{"compound": "L10 IrTa", "method": "DFT (r2SCAN)", "enthalpy of formation [eV per atom]": -0.64}
{"compound": "HgTl2Se2", "space_group": "Pbam", "method": "mBJ", "remark": "doubtful", "average electron effective mass [m_e]": 0.33}
{"compound": "SnPt6Co", "space_group": "P4/mmm", "system": "neutral C interstitial, 32-atom cell, from the pure elements", "method": "DFT (PBEsol)", "remark": "doubtful", "formation enthalpy [eV]": 2.41}
{"compound": "Al3GaN2Sb2", "space_group": "Cmm2", "system": "Ge at the Sb position, 1 in 8", "method": "hybrid DFT (HSE06)", "electronic DOS in a window of about ±0.4 eV centered on the Fermi energy [states/eV per atom]": 0.181}
{"compound": "NiCo2Fe2", "space_group": "I4mm", "method": "DFT (PBEsol)", "electronic DOS in a window of about ±0.2 eV centered on the Fermi energy [states/eV per atom]": 1.083, "spin polarization near the Fermi level [%]": -37.51, "largest atomic spin magnetic moment [μ_B]": 2.475}
{"compound": "Co7Ti4Ge3Si3", "space_group": "R3m", "system": "neutral Ge-on-Co antisite defect (6-fold site), 34-atom cell", "method": "DFT (PBEsol)", "electronic DOS in a window of about ±0.4 eV centered on the Fermi energy [states/eV per atom]": 0.779}
{"compound": "TaLaN2O", "space_group": "Pmc21", "system": "S at the N position (4-fold site), 1 in 16", "method": "r²SCAN+D3(BJ)-ATM", "calculated largest spacing between adjacent energy levels near the Fermi level [eV]": 1.382, "calculated energy of the lowest unoccupied state relative to the highest occupied state [eV]": 0.000, "expt.": "undoped TaLaN2O (perovskite): optical gap 2.0 eV (powder, 298 K, diffuse reflectance onset)"}
{"compound": "C15 Cr2Ti", "system": "Ag at the Ti position, 25% Ag", "method": "DFT (PBEsol)", "electronic DOS in a window of about ±0.4 eV centered on the Fermi energy [states/eV per atom]": 1.040}